## CrFeN2 (space group P3m1)
MS2 results
remark: doubtful: it includes the strain energy of another functional's geometry
formation energy: -0.16 eV per atom

## orthorhombic GaAl₂P₃ (space group Imm2)
WC results
remark: doubtful: it includes the strain energy of another functional's geometry
formation energy: -0.53 eV per atom

## tetragonal Na₄MgTe₂BrCl (space group I4mm)
DFT-LDA results
formation energy: -1.22 eV per atom

## orthorhombic MoReS₄ (space group Pmma)
SevenNet-l3i5 (machine-learned potential) results
remark: doubtful: it includes the strain energy of another functional's geometry
formation energy: -0.61 eV per atom

## trigonal Al₃NP₂ (space group P3m1)
PBE+D3(BJ) results
remark: doubtful: it includes the strain energy of another functional's geometry
formation energy: -0.61 eV per atom

## rhombohedral YLuScAlO₆ (space group R3)
MACE-MPA-0 (machine-learned potential) results
formation energy: -3.51 eV per atom

## rhombohedral GeSb₂Te₄ (space group R3m), freestanding sheet, 1-layer
SCAN results
remark: doubtful: it includes the strain energy of another functional's geometry
formation energy: -0.06 eV per atom

## monoclinic InSb₂Ga₆Al₃P₁₂ (space group C2)
DFT (PBEsol) results
formation energy: -0.21 eV per atom

## tetragonal Co₂AgCu (space group P4mm)
DFT (PBE) results
formation energy: 0.20 eV per atom

## monoclinic ordered Mg₀.₅Cd₀.₅I₂ (space group P2₁/m)
revPBE+D3 results
formation energy: -1.14 eV per atom

## PbSnSeTe (space group R3m)
DFT (PBEsol) results
formation energy: -0.41 eV per atom

## trigonal ScSbGe₂Se₅ (space group P3m1)
PBE+rVV10L results
formation energy: -0.65 eV per atom

## NiV2O6 (space group C2/m), sheet, 1 layer
rev-vdW-DF2 results
formation energy: -2.08 eV per atom

## orthorhombic CoAuInBi (space group Pmn2₁)
PET-OMat-S (machine-learned potential) results
remark: doubtful: it relaxed to a cell whose proportions differ from the given one's by over 8%
formation energy: 0.12 eV per atom

## orthorhombic TiSe (space group Pnma)
PET-OMat-S (machine-learned potential) results
formation energy: -1.11 eV per atom
experimental value: TiSe (phase not stated): formation enthalpy = -1.15 eV/atom (298.15 K, provisional value, uncertainty 42 kJ/mol, phase homogeneity range uncertain, calorimetry)

## orthorhombic PbSiGe₂ (space group Pmn2₁)
DFT (PBEsol) results
formation energy: 0.19 eV per atom

## hexagonal InN
DFT-LDA results
remark: doubtful: it includes the strain energy of another functional's geometry
formation energy: -0.33 eV per atom
experimental value: formation enthalpy = -4.8 kcal/mol, or -0.104 eV/atom (298 K)

## cubic La₄AsN₃ (space group Pm3̄m)
RPBE results
formation energy: -1.14 eV per atom

## hexagonal ordered Be₅Hf₀.₅Zr₀.₅ (space group P6/mmm)
PET-OMAD-S (machine-learned potential) results
formation energy: -0.24 eV per atom

## trigonal Ga₆N₃P₂As (space group P3m1)
PBEsol+D3(BJ) results
remark: doubtful: it includes the strain energy of another functional's geometry
formation energy: -0.18 eV per atom

## orthorhombic Fe₃NiP₂ (space group Pmn2₁)
DFT (PBEsol) results
formation energy: -0.60 eV per atom

## monoclinic Mn₂Fe₃Pt₃Ni₄ (space group Pm)
PET-OMat-S (machine-learned potential) results
formation energy: -0.16 eV per atom

## orthorhombic AlInGa₆Sb₆As₂ (space group Imm2)
r2SCAN+rVV10 results
formation energy: -0.21 eV per atom

## monoclinic SnGeBiSb₃Te₈ (space group Pm)
r2SCAN meta-GGA results
formation energy: -0.01 eV per atom